At the DFT (r2SCAN) level, beryllium-doped zinc blende ZnO, 25 at.% on the cation sublattice (zero pressure, one Zn36Be12O48 SQS) (remark: not checked against measurements) shows an energy relative to the wurtzite phase of 13.3 meV per formula unit. According to DFT (PBEsol), lutetium-doped zinc blende AlN, 8.33 at.% on the cation sublattice (zero pressure, one Al44Lu4N48 SQS) (remark: not checked against measurements) has an energy relative to the wurtzite phase of 54.8 meV per formula unit. According to r2SCAN+rVV10, Zn/Zr co-doped rocksalt GaN with 25% Zn and 25% Zr on the cation sites (zero pressure, one Ga24Zn12Zr12N48 SQS) (remark: this method missed its lab check) has an energy relative to the wurtzite phase of 370.3 meV per formula unit. According to HSE06 on r2SCAN+rVV10 geometries, Mg/Si co-doped rocksalt AlN with 8.33% Mg and 8.33% Si on the cation sites (zero pressure, one Al40Mg4Si4N48 SQS) (remark: the same calculation in r2SCAN+rVV10 missed its lab check) has an energy relative to the wurtzite phase of 283.8 meV per formula unit. According to r2SCAN+rVV10, zinc blende AlN with In on 8.33% of the cation sites (stress-free, one quasi-random Al44In4N48 cell) (remark: not checked against measurements) has an energy relative to the wurtzite phase of 40.2 meV per formula unit. At the r2SCAN+rVV10 level, (Zn, Ta) co-doped layered hexagonal AlN with 4.17% Zn and 2.08% Ta on the cation sites, layers held flat (zero pressure, one Al45Zn2TaN48 SQS) (remark: not checked against measurements) shows an energy relative to the wurtzite phase of 208.5 meV per formula unit. At the r2SCAN+rVV10 level, boron-doped GaN, hexagonal BN-like polymorph with planarity enforced, 4.17% cation-site doping (zero pressure, one Ga46B2N48 SQS) (remark: not checked against measurements) shows an energy relative to the wurtzite phase of 472.4 meV per formula unit. According to DFT (PBEsol), lutetium-doped AlN, hexagonal BN-like polymorph with planarity enforced, 4.17% cation-site doping (zero pressure, one Al46Lu2N48 SQS) (remark: not checked against measurements) has an energy relative to the wurtzite phase of 176.6 meV per formula unit. According to DFT (PBEsol), rock-salt AlN with 12.5% Zr substitution and 4.17% compensating cation vacancies (both per cation site) (zero pressure, one Al40Zr6N48 SQS) (remark: the same calculation in r2SCAN+rVV10 missed its lab check) has an energy relative to the wurtzite phase of 133.1 meV per formula unit. At the r2SCAN+rVV10 level, rock salt ZnO with Be on 16.7% of the cation sites (stress-free, one quasi-random Zn40Be8O48 cell) (remark: this method missed its lab check) shows an energy relative to the wurtzite phase of 264.2 meV per formula unit. At the HSE06 on r2SCAN+rVV10 geometries level, zinc blende Al0.75Sc0.25N with Y on 2.08% of the cation sites (stress-free, one quasi-random Al35Sc12YN48 cell) (remark: not checked against measurements) shows an energy relative to the wurtzite phase of 111.7 meV per formula unit. At the HSE06 on r2SCAN+rVV10 geometries level, neodymium-doped zinc blende AlN, 33.3 at.% on the cation sublattice (zero pressure, one Al32Nd16N48 SQS) (remark: not checked against measurements) shows an energy relative to the wurtzite phase of 69.9 meV per formula unit. According to DFT (LDA), Mg/Si co-doped rocksalt GaN with 4.17% Mg and 4.17% Si on the cation sites (zero pressure, one Ga44Mg2Si2N48 SQS) (remark: the same calculation in r2SCAN+rVV10 missed its lab check) has an energy relative to the wurtzite phase of 819.0 meV per formula unit. At the DFT (LDA) level, yttrium-doped Al0.83Sc0.17N, hexagonal BN-like polymorph with planarity enforced, 4.17% cation-site doping (zero pressure, one Al38Sc8Y2N48 SQS) (remark: not checked against measurements) shows an energy relative to the wurtzite phase of 113.7 meV per formula unit. At the DFT (r2SCAN) level, layered hexagonal (held flat) Al0.67Sc0.33N with Mg on 4.17% of the cation sites and O on 4.17% of the anion sites (stress-free, one quasi-random Al30Sc16Mg2N46O2 cell) (remark: not checked against measurements) shows an energy relative to the wurtzite phase of 73.9 meV per formula unit. According to DFT (LDA), yttrium-doped zinc blende GaN, 8.33 at.% on the cation sublattice (zero pressure, one Ga44Y4N48 SQS) (remark: not checked against measurements) has an energy relative to the wurtzite phase of 22.2 meV per formula unit. According to DFT (r2SCAN), rock salt GaN with Sc on 29.2% of the cation sites (stress-free, one quasi-random Ga34Sc14N48 cell) (remark: the same calculation in r2SCAN+rVV10 missed its lab check) has an energy relative to the wurtzite phase of 466.4 meV per formula unit. According to DFT (PBEsol), lutetium-doped zinc blende Al0.75Sc0.25N, 2.08 at.% on the cation sublattice (zero pressure, one Al35Sc12LuN48 SQS) (remark: not checked against measurements) has an energy relative to the wurtzite phase of 99.5 meV per formula unit. At the HSE06 on r2SCAN+rVV10 geometries level, boron-doped Ga0.75Sc0.25N, hexagonal BN-like polymorph with planarity enforced, 2.08% cation-site doping (zero pressure, one Ga35Sc12BN48 SQS) (remark: not checked against measurements) shows an energy relative to the wurtzite phase of 268.0 meV per formula unit. According to DFT (PBEsol), gallium-doped zinc blende Al0.67Sc0.33N, 16.7 at.% on the cation sublattice (zero pressure, one Al24Sc16Ga8N48 SQS) (remark: not checked against measurements) has an energy relative to the wurtzite phase of 87.2 meV per formula unit. At the DFT (PBEsol) level, indium-doped zinc blende Ga0.75Sc0.25N, 8.33 at.% on the cation sublattice (zero pressure, one Ga32Sc12In4N48 SQS) (remark: not checked against measurements) shows an energy relative to the wurtzite phase of 47.4 meV per formula unit. At the DFT (LDA) level, layered hexagonal (held flat) AlN with Nd on 25% of the cation sites (stress-free, one quasi-random Al36Nd12N48 cell) (remark: not checked against measurements) shows an energy relative to the wurtzite phase of 266.5 meV per formula unit. According to DFT (PBEsol), scandium-doped AlN, rocksalt phase, doping level 33.3% of cation sites (zero pressure, one Al32Sc16N48 SQS) (remark: the same calculation in r2SCAN+rVV10 missed its lab check) has an energy relative to the wurtzite phase of -21.9 meV per formula unit. According to DFT (r2SCAN), indium-doped Ga0.75Sc0.25N, hexagonal BN-like polymorph with planarity enforced, 4.17% cation-site doping (zero pressure, one Ga34Sc12In2N48 SQS) (remark: not checked against measurements) has an energy relative to the wurtzite phase of 276.7 meV per formula unit. According to r2SCAN+rVV10, zinc blende AlN with La on 25% of the cation sites (stress-free, one quasi-random Al36La12N48 cell) (remark: not checked against measurements) has an energy relative to the wurtzite phase of -66.5 meV per formula unit. According to r2SCAN+rVV10, boron-doped AlN, hexagonal BN-like polymorph with planarity enforced, 20.8% cation-site doping (zero pressure, one Al38B10N48 SQS) (remark: not checked against measurements) has an energy relative to the wurtzite phase of 319.5 meV per formula unit. At the HSE06 on r2SCAN+rVV10 geometries level, NaCl-type Al0.75Sc0.25N with O substituting 12.5% of the anions, charge-balanced by vacancies on 4.17% of the cation sites (zero pressure, one Al34Sc12N42O6 SQS) (remark: the same calculation in r2SCAN+rVV10 missed its lab check) shows an energy relative to the wurtzite phase of 145.5 meV per formula unit. At the DFT (r2SCAN) level, Mg/V co-doped zinc-blende AlN (4.17% Mg and 2.08% V, as fractions of cation sites) (zero pressure, one Al45Mg2VN48 SQS) (remark: not checked against measurements) shows an energy relative to the wurtzite phase of 60.0 meV per formula unit. According to HSE06 on r2SCAN+rVV10 geometries, layered hexagonal (held flat) GaN with Sc on 58.3% of the cation sites (stress-free, one quasi-random Sc28Ga20N48 cell) (remark: not checked against measurements) has an energy relative to the wurtzite phase of 36.2 meV per formula unit. At the DFT (r2SCAN) level, gallium-doped Al0.67Sc0.33N, hexagonal BN-like polymorph with planarity enforced, 8.33% cation-site doping (zero pressure, one Al28Sc16Ga4N48 SQS) (remark: not checked against measurements) shows an energy relative to the wurtzite phase of 105.3 meV per formula unit. According to DFT (r2SCAN), chromium-doped AlN, hexagonal BN-like polymorph with planarity enforced, 8.33% cation-site doping (zero pressure, one Al44Cr4N48 SQS) (remark: not checked against measurements) has an energy relative to the wurtzite phase of 157.6 meV per formula unit. At the DFT (PBEsol) level, lutetium-doped AlN, rocksalt phase, doping level 16.7% of cation sites (zero pressure, one Al40Lu8N48 SQS) (remark: the same calculation in r2SCAN+rVV10 missed its lab check) shows an energy relative to the wurtzite phase of 221.9 meV per formula unit.